## the reaction Ni(CH2CHCH2)2* → Ni(CH2CHCH2)(CH2CCH2)* + H* on Si-terminated NiSi2(111) precovered with 7.8 Cl per nm², 1.15 nm² cell
harmonic transition-state theory on r²SCAN+rVV10//rev-vdW-DF2 results
remark: the same calculation in rev-vdW-DF2 missed its lab check on clean surfaces' barriers; it may split as it lands; the surface itself rearranges; the layer rearranges into a higher form than its reference, and a lower one may exist; may be too fast, as any rise to the separated fragments isn't counted
log10 of the forward rate constant in s⁻¹ (200 °C): -13.7
log10 of the forward rate constant in s⁻¹ (300 °C): -9.3
log10 of the forward rate constant in s⁻¹ (400 °C): -6.2

## adsorbed CH₃CH₂OH → adsorbed CH₂CH₂OH + adsorbed H on Ru(0001) bearing 3.1 Me-amd ligands per nm², 1.59 nm² cell, Me-amd: N,N'-dimethylacetamidinate
harmonic transition-state theory on r²SCAN+rVV10//rev-vdW-DF2 results
remark: the same calculation in rev-vdW-DF2 missed its lab check on clean surfaces' barriers
log10 of the forward rate constant in s⁻¹ (200 °C): 2.7
log10 of the forward rate constant in s⁻¹ (300 °C): 4.2
log10 of the forward rate constant in s⁻¹ (400 °C): 5.3
log10 of the backward rate constant in s⁻¹ (300 °C, per site at unit coverages): 7.0
log10 of the reaction probability per collision from the gas (300 °C, if the layer doesn't block it): -7.2

## reaction H2* + Cl* → HCl* + H* on Sc/Si-terminated ScSi(010) (axes c < a < b)
harmonic transition-state theory on r²SCAN+rVV10//rev-vdW-DF2 results
remark: the same calculation in rev-vdW-DF2 missed its lab check on barriers; freeing the products takes more than this barrier; probably too high; no saddle, and the path may rise further; a reactant or product has no intact minimum
log10 of the forward rate constant in s⁻¹ (200 °C, per site at unit coverages): -7.6
log10 of the forward rate constant in s⁻¹ (300 °C, per site at unit coverages): -3.9
log10 of the forward rate constant in s⁻¹ (400 °C, per site at unit coverages): -1.3

## Ni(CH₂CHCH₂)₂* dissociation to Ni(CH₂CHCH₂)(CH₂CHCH)* and H* on the Al/Ni-terminated NiAl(110) surface at a preadsorbed C₂H₅ coverage of 5.3 nm⁻², cell cross-section 0.94 nm^2
harmonic transition-state theory on optB88-vdW//rev-vdW-DF2 results
remark: the same calculation in rev-vdW-DF2 missed its lab check on clean surfaces' barriers; the layer has a lower arrangement that the search missed; the layer rearranges into a higher form than its reference, and a lower one may exist; may be too fast, as any rise to the separated fragments isn't counted
log10 of the forward rate constant in s⁻¹ (200 °C): -6.1
log10 of the forward rate constant in s⁻¹ (300 °C): -3.0
log10 of the forward rate constant in s⁻¹ (400 °C): -0.9
log10 of the reaction probability per collision from the gas (300 °C, if the layer doesn't block it): -14.9

## reaction Rh(C2H4)2(acac)* → Rh(C2H4)2* + acac* on Rh(111) precovered with 10.2 O per nm², 1.57 nm² cell, acac: acetylacetonate
harmonic transition-state theory on optB88-vdW//rev-vdW-DF2 results
remark: the same calculation in rev-vdW-DF2 missed its lab check on clean surfaces' barriers; includes a transfer of charge that depends on the cell, and is probably overstated; may be too fast, as any rise to the separated fragments isn't counted
log10 of the forward rate constant in s⁻¹ (200 °C): -4.0
log10 of the forward rate constant in s⁻¹ (300 °C): -0.9
log10 of the forward rate constant in s⁻¹ (400 °C): 1.3

## COOH* → CO₂* + H* on Si-terminated ZrSi₂(021) (c < a < b)
harmonic transition-state theory on rev-vdW-DF2 results
remark: this method missed its lab check on barriers
log10 of the forward rate constant in s⁻¹ (200 °C): 7.3
log10 of the forward rate constant in s⁻¹ (300 °C): 8.2
log10 of the forward rate constant in s⁻¹ (400 °C): 8.8
log10 of the backward rate constant in s⁻¹ (300 °C, per site at unit coverages): 5.3

## the reaction SiHCl3* → SiCl3* + H* on Co/Si-terminated CoSi(100) precovered with 3.4 CO per nm², 1.17 nm² cell
harmonic transition-state theory on rev-vdW-DF2 results
remark: this method missed its lab check on clean surfaces' barriers; an adsorbed state may be short-lived; an earlier saddle may be higher; may be too fast, as any rise to the separated fragments isn't counted
log10 of the forward rate constant in s⁻¹ (200 °C): 7.0
log10 of the forward rate constant in s⁻¹ (300 °C): 7.9
log10 of the forward rate constant in s⁻¹ (400 °C): 8.6

## dissociation step *CHCHCO → *C₂H₂ + *CO on the (100) facet of Ir
harmonic transition-state theory on optB88-vdW//rev-vdW-DF2 results
remark: the same calculation in rev-vdW-DF2 missed its lab check on barriers
log10 of the forward rate constant in s⁻¹ (200 °C): 12.1
log10 of the forward rate constant in s⁻¹ (300 °C): 12.3
log10 of the forward rate constant in s⁻¹ (400 °C): 12.3
log10 of the backward rate constant in s⁻¹ (300 °C, per site at unit coverages): -1.9

## the reaction cyclo[CH(SiH2)CHCHCHCH]* → cyclo[CH(SiH)CHCHCHCH]* + H* on Si-terminated HfSi(210) (axes b < c < a)
harmonic transition-state theory on optB88-vdW//rev-vdW-DF2 results
remark: the same calculation in rev-vdW-DF2 missed its lab check on barriers
log10 of the forward rate constant in s⁻¹ (200 °C): 10.5
log10 of the forward rate constant in s⁻¹ (300 °C): 11.1
log10 of the forward rate constant in s⁻¹ (400 °C): 11.5
log10 of the backward rate constant in s⁻¹ (300 °C, per site at unit coverages): 9.6

## reaction MoO(PhEt)* → MoO* + PhEt* on Mo(321), PhEt: ethylbenzene
harmonic transition-state theory on optB88-vdW//rev-vdW-DF2 results
remark: the same calculation in rev-vdW-DF2 missed its lab check on barriers; an adsorbate's ring lies on the surface, and has nearly left its metal
log10 of the forward rate constant in s⁻¹ (200 °C): 5.5
log10 of the forward rate constant in s⁻¹ (300 °C): 6.8
log10 of the forward rate constant in s⁻¹ (400 °C): 7.7

## fragmentation of surface-bound CH₂C(CH₂)NCHCH into CH₂C(CH₂)N and C₂H₂ adsorbates on NiSi(010) (Ni and Si in the terminating layer, unit cell edges b < a < c)
harmonic transition-state theory on RPBE//rev-vdW-DF2 results
log10 of the forward rate constant in s⁻¹ (200 °C): 4.1
log10 of the forward rate constant in s⁻¹ (300 °C): 5.5
log10 of the forward rate constant in s⁻¹ (400 °C): 6.6
log10 of the backward rate constant in s⁻¹ (300 °C, per site at unit coverages): 3.0

## H-transfer step from adsorbed CH₃CH₂I to the Co(0001) surface, CH₃CH₂I* → CH₃CHI* + H*
harmonic transition-state theory on optB88-vdW//rev-vdW-DF2 results
remark: the same calculation in rev-vdW-DF2 missed its lab check on barriers; the path may rise further; only an estimate, as no saddle converged; a reactant or product has no intact minimum; further bonds break past the saddle
log10 of the forward rate constant in s⁻¹ (200 °C): 11.9
log10 of the forward rate constant in s⁻¹ (300 °C): 11.9
log10 of the forward rate constant in s⁻¹ (400 °C): 11.9
log10 of the reaction probability per collision from the gas (300 °C): 0.0

## AlH₃Cl* → AlH₃* + Cl* on Al/Cu-terminated η2-CuAl(001) (axes b < c < a)
harmonic transition-state theory on RPBE//rev-vdW-DF2 results
remark: an earlier saddle may be higher
log10 of the forward rate constant in s⁻¹ (200 °C): 7.9
log10 of the forward rate constant in s⁻¹ (300 °C): 8.8
log10 of the forward rate constant in s⁻¹ (400 °C): 9.3
log10 of the backward rate constant in s⁻¹ (300 °C, per site at unit coverages): 9.6

## the reaction Al(N(CH3)2)3* → Al(N(CH3)2)2* + N(CH3)2* on Al-terminated θ-CuAl2(001) precovered with 2.2 hfac per nm², 1.83 nm² cell, hfac: hexafluoroacetylacetonate
harmonic transition-state theory on r²SCAN+rVV10//rev-vdW-DF2 results
remark: the same calculation in rev-vdW-DF2 missed its lab check on clean surfaces' barriers; the surface itself rearranges; the layer rearranges into a higher form than its reference, and a lower one may exist; the layer has a lower arrangement that the search missed; the search may have missed a lower arrangement of the layer; may be too fast, as any rise to the separated fragments isn't counted
log10 of the forward rate constant in s⁻¹ (200 °C): -5.7
log10 of the forward rate constant in s⁻¹ (300 °C): -2.5
log10 of the forward rate constant in s⁻¹ (400 °C): -0.3

## surface reaction NH₃_ads + Cl_ads → NH₂_ads + HCl_ads on Si-terminated Mo₅Si₃(110)
harmonic transition-state theory on RPBE//rev-vdW-DF2 results
log10 of the forward rate constant in s⁻¹ (200 °C, per site at unit coverages): -1.5
log10 of the forward rate constant in s⁻¹ (300 °C, per site at unit coverages): 1.0
log10 of the forward rate constant in s⁻¹ (400 °C, per site at unit coverages): 2.7
log10 of the backward rate constant in s⁻¹ (300 °C, per site at unit coverages): 6.7

## the reaction Al(CH3)ClI* → AlClI* + CH3* on Al-terminated D023-ZrAl3(110)
harmonic transition-state theory on rev-vdW-DF2 results
remark: this method missed its lab check on barriers
log10 of the forward rate constant in s⁻¹ (200 °C): 9.7
log10 of the forward rate constant in s⁻¹ (300 °C): 10.2
log10 of the forward rate constant in s⁻¹ (400 °C): 10.5
log10 of the backward rate constant in s⁻¹ (300 °C, per site at unit coverages): 11.5
log10 of the reaction probability per collision from the gas (300 °C): 0.0

## dissociation of adsorbed CH₃CCH into adsorbed CH₂CCH and H on the Al/Ru-terminated RuAl(110) surface
harmonic transition-state theory on r²SCAN+rVV10//rev-vdW-DF2 results
remark: the same calculation in rev-vdW-DF2 missed its lab check on barriers; the slab's lower magnetic state isn't used
log10 of the forward rate constant in s⁻¹ (200 °C): 5.2
log10 of the forward rate constant in s⁻¹ (300 °C): 6.6
log10 of the forward rate constant in s⁻¹ (400 °C): 7.6
log10 of the backward rate constant in s⁻¹ (300 °C, per site at unit coverages): 7.8
log10 of the reaction probability per collision from the gas (300 °C): 0.0

## reaction AlH(CH₃)₂* → AlH(CH₃)* + CH₃* on Al/Sc-terminated Al₃Sc(111) precovered with 2.5 acac per nm², 2.03 nm² cell, acac: acetylacetonate
harmonic transition-state theory on rev-vdW-DF2 results
remark: this method missed its lab check on clean surfaces' barriers
log10 of the forward rate constant in s⁻¹ (200 °C): 8.5
log10 of the forward rate constant in s⁻¹ (300 °C): 9.2
log10 of the forward rate constant in s⁻¹ (400 °C): 9.7
log10 of the backward rate constant in s⁻¹ (300 °C, per site at unit coverages): 5.4
log10 of the reaction probability per collision from the gas (300 °C, if the layer doesn't block it): 0.0

## the reaction Ni(PF3)* → Ni* + PF3* on Ni-terminated δ-Ni2Si(100) (axes b < a < c) precovered with 1.9 PF3 per nm², 1.05 nm² cell
harmonic transition-state theory on RPBE//rev-vdW-DF2 results
log10 of the forward rate constant in s⁻¹ (200 °C): 1.9
log10 of the forward rate constant in s⁻¹ (300 °C): 3.8
log10 of the forward rate constant in s⁻¹ (400 °C): 5.1
log10 of the backward rate constant in s⁻¹ (300 °C, per site at unit coverages): 4.8

## fluorine loss from adsorbed SiF₂I (SiF₂I* → SiFI* + F*) on the Mo/Si-terminated (110) slab of tetragonal MoSi₂
harmonic transition-state theory on r²SCAN+rVV10//rev-vdW-DF2 results
remark: the same calculation in rev-vdW-DF2 missed its lab check on barriers
log10 of the forward rate constant in s⁻¹ (200 °C): 1.5
log10 of the forward rate constant in s⁻¹ (300 °C): 3.4
log10 of the forward rate constant in s⁻¹ (400 °C): 4.8
log10 of the backward rate constant in s⁻¹ (300 °C, per site at unit coverages): 11.7

## O-transfer step from adsorbed CH₃C(O)O to the Pt(111) surface, CH₃C(O)O* → CH₃CO* + O*
harmonic transition-state theory on r²SCAN+rVV10//rev-vdW-DF2 results
remark: the same calculation in rev-vdW-DF2 missed its lab check on barriers
log10 of the forward rate constant in s⁻¹ (200 °C): -3.2
log10 of the forward rate constant in s⁻¹ (300 °C): -0.5
log10 of the forward rate constant in s⁻¹ (400 °C): 1.3
log10 of the backward rate constant in s⁻¹ (300 °C, per site at unit coverages): 4.0

## reaction CO₂* → CO* + O* on Si-terminated Mo₃Si(110) precovered with 17.0 O per nm², cell cross-section 1.35 nm^2
harmonic transition-state theory on optB88-vdW//rev-vdW-DF2 results
remark: the same calculation in rev-vdW-DF2 missed its lab check on clean surfaces' barriers; the surface itself rearranges; the layer rearranges into a lower form than its reference; an adsorbed state may be short-lived; the layer has a lower arrangement that the search missed; counts from the reactant's rearranged layer; the top may be too high, as its layer is in a higher form than the reactant's; the search may have missed a lower arrangement of the layer; may include a further rebuilding of the surface
log10 of the forward rate constant in s⁻¹ (200 °C): -4.3
log10 of the forward rate constant in s⁻¹ (300 °C): -1.3
log10 of the forward rate constant in s⁻¹ (400 °C): 0.7

## SiH₂Cl₂* dissociation to SiH₂Cl* + Cl* on the (101̄2) face of Si-terminated NbSi₂ carrying 3.9 N(CH₃)₂ per nm², cell cross-section 1.53 nm^2
harmonic transition-state theory on r²SCAN+rVV10//rev-vdW-DF2 results
remark: the same calculation in rev-vdW-DF2 missed its lab check on clean surfaces' barriers; an adsorbed state may be short-lived; it may split as it lands; the barrier may be far too high, as the path may not begin at the reactant's lowest pose; the layer rearranges into a higher form than its reference, and a lower one may exist; getting through the layer probably has a higher barrier; the saddle is mainly another motion than the bond's breaking; further bonds break past the saddle
log10 of the forward rate constant in s⁻¹ (200 °C): 8.6
log10 of the forward rate constant in s⁻¹ (300 °C): 9.1
log10 of the forward rate constant in s⁻¹ (400 °C): 9.5

## the reaction Si2H6* → 2 SiH3* on Si-terminated CoSi2(111) precovered with 0.7 iPr-dad per nm², 1.49 nm² cell, iPr-dad: 1,4-diisopropyl-1,4-diazabutadiene
harmonic transition-state theory on optB88-vdW//rev-vdW-DF2 results
remark: the same calculation in rev-vdW-DF2 missed its lab check on clean surfaces' barriers
log10 of the forward rate constant in s⁻¹ (200 °C): 2.1
log10 of the forward rate constant in s⁻¹ (300 °C): 3.8
log10 of the forward rate constant in s⁻¹ (400 °C): 4.9
log10 of the backward rate constant in s⁻¹ (300 °C, per site at unit coverages): -6.8
log10 of the reaction probability per collision from the gas (300 °C, if the layer doesn't block it): -6.6